Simulation summary

PBE0-D3(BJ)/SMD//B3LYP-D4 run on Si–Ge bond oxidation in SiH(GeH3)2-GeH3 (SiGe cluster model) by aqueous H2O2, single-step oxidation in 1 M etchant, 3 extra water molecules treated explicitly (remark: this method missed its lab check; the change with temperature is unreliable; ωB97M-V's barriers for Ge and SiGe are far above those from measured etch rates) finished: lg(k/s⁻¹) per bond from Eyring theory at 80 °C and c(etchant) = 1 mol/L = -7.2
r2SCAN+rVV10 on rev-vdW-DF2 geometries run on pristine (-111) facet of monoclinic-phase HfO2, ordered monolayer of the phosphonic acid C12H27O3P (R-PO(OH)2 → RPO3H* + H*, R = dodecyl, H* on a surface anion), 4.58 molecules/nm², 2 per cell (remark: this kind of calculation missed its lab check; such changes were mostly too negative; a proton has passed between the heads, so the equation gives their average form) finished: vacuum level shift ΔE_vac on coating, excluding band bending = -1.26 eV
r²SCAN run on O interstitial in an amorphous Ga-Zn mixed oxide (Ga:Zn = 1:1 by moles of metal), at a site where it rests at charge 0 as a peroxide ion, with O bonded to Zn at 1.99 Å, Ga at 2.01 Å, and O bonded to Ga at 1.89 Å, Fermi level at the conduction band minimum, against ½O2 (remark: a learned potential made the glass; not checked against measurements, and a related check on crystals missed; one site in one model) finished: E_form, charge state 0 = 0.86 eV
transition-state theory on r2SCAN+rVV10 run on amorphous Si3N4 with 4.3 NH2 and 4.3 NH per nm², reaction [C7H5O2]* + Ru(EtCp)2 → EtCp* + [C7H5O2]Ru(EtCp) (Ru(EtCp)2 = bis(ethylcyclopentadienyl)ruthenium) at a full inhibitor layer of benzoic acid (bound by PhCOOH + NH2* → C7H5O2* + NH3; 4.3 per nm²), 1.16 nm² cell, gas at 10 Pa (remark: not checked against measurements; from a constrained structure, not a true saddle; its edge-sharing tetrahedra may be unusually reactive; one patch of a glass that a learned potential made; the final products' energy is unknown; the slab has a lower form; with estimated vibrations) finished: log10 of net reaction events per site per second at 150 °C, disregarding competing reactions = -121.6, log10 of net reaction events per site per second at 250 °C, disregarding competing reactions = -98.6, log10 of net reaction events per site per second at 350 °C, disregarding competing reactions = -83.0
r2SCAN + Boltzmann transport with a constant relaxation time run on Zr3Cu4Ge2 (P-62m), r2SCAN structure (remark: this method missed its lab check on Hall coefficients for a constant mean free path) finished: normal Hall coefficient at 295 K (low field along a, negative for n-type conduction) = -2.75 ×10⁻¹⁰ m³/C, low-field ordinary RH (295 K, H ∥ c) = -0.006 ×10⁻¹⁰ m³/C, directionally averaged low-field Hall coefficient R0 at T = 295 K = -1.84 ×10⁻¹⁰ m³/C
r2SCAN ΔSCF on r2SCAN+rVV10 geometries run on bare NiSi(010), in the setting Pnma, whose b is the shortest axis, F atom (bonded to Si of the surface) of reacted hexafluorobutadiene (split into C4F5 (on Ni and Si) and F (on Si)), coverage 0.89 per nm² (remark: not checked against measurements; the thin slab distorts; the surface is metastable, as it has a lower form; other products may be lower) finished: F 1s binding energy plus the adsorbate-free surface's work function, minus the 1s binding energy of F bonded to C in gaseous C4F6 at 1.35 Å from its heavy neighbor = -4.02 eV, initial-state part of the F 1s shift (relative to F bonded to C in gaseous C4F6, 1.35 Å from its heavy neighbour, after adding the adsorbate-free surface's work function) = -1.28 eV, final-state (screening) part of the F 1s shift (relative to F bonded to C in gaseous C4F6, 1.35 Å from its heavy neighbour, after adding the adsorbate-free surface's work function) = -2.74 eV
HSE run on rutile magnesium fluoride, fluorine-site carbon (remark: this charge state isn't settled) finished: minimum C–F interatomic distance in charge state +1 = 1.45 angstrom, off-center displacement of C (charge state +1) = 0.66 angstrom, minimum C–Mg interatomic distance in charge state -2 = 2.05 angstrom, off-center displacement of C (charge state -2) = 0.91 angstrom, minimum C–Mg interatomic distance in charge state -3 = 2.08 angstrom, off-center displacement of C (charge state -3) = 1.27 angstrom
LAK on r2SCAN geometries run on amorphous form of Ga2O3, O atom (bonded to 3 Ga; 3.10 Å from the defect) at an O vacancy holding two H (charge +2; as one H on metal and a hydroxyl; the missing O was bonded to 4 Ga; nearest metals Ga at 1.8 Å, Ga at 2.1 Å, Ga at 2.2 Å, Ga at 2.4 Å and Ga at 3.3 Å) (remark: such values missed their lab check; a learned potential made the glass) finished: ¹⁷O quadrupole coupling C_Q (eQV_zz/h) = 5.36 MHz